First-principles data

Compound  Case  Functional  Remark  Result
diamond cubic silicon  substitutional arsenic adjacent to interstitial carbon, charge -1, Cs symmetry, local vibrational mode: the 2nd highest of 2, mainly a stretch of As-C  PBEsol at r2SCAN's lattice  -  vibrational wavenumber in the harmonic approximation using a cell with 64 sites and a single k point 717 1/cm
(La, Al) co-substituted perovskite CaTiO$_3$ (3 La on Ca sites and 3 Al on Ti sites per 8 formula units)  single SQS, zero stress, space group P1, pseudocubic axes with a ≤ b ≤ c  PBEsol  the same calculation in PBEsol on the r2SCAN+rVV10 structure missed its lab check  electronic contribution to the permittivity along a 5.47; ε$_∞$ along b 5.51; clamped-ion dielectric constant in the c direction 5.35
gaseous Co(MeCp)2  name: bis(methylcyclopentadienyl)cobalt  B2GP-PLYP-D3(BJ)//ωB97X-D3(BJ)  not checked against measurements  vertical electron affinity (VEA) 0.39 eV; adiabatic electron affinity E$_{ea}$ 0.73 eV; anion vertical detachment energy 1.33 eV
hydroxylated m-ZrO$_2$(-111) at a bridging OH coverage of 4.5 nm⁻²  Cl atom (in Cl2HSi; bonded to Si) of reacted SiHCl3 (split into Cl2HSi (on O and Zr) and Cl (on Zr)), surface coverage 0.75 nm⁻²  r2SCAN ΔSCF on r2SCAN+rVV10 geometries  not checked against measurements; other products may be lower  chemical shift ΔE$_b$ of the chlorine 2p3/2 binding energy relative to chlorine bonded to silicon in SiHCl$_3$ vapour -3.47 eV; Cl 2p3/2 binding-energy shift excluding final-state relaxation, relative to Cl bound to Si in gaseous SiHCl$_3$ -2.17 eV; final-state contribution to the Cl 2p3/2 core-level shift relative to Cl bonded to Si in gas-phase SiHCl$_3$ -1.30 eV